Computed values

Th2ReTc2Al [Cmcm] by LDA => repulsion by spin fluctuations μₛ 0.21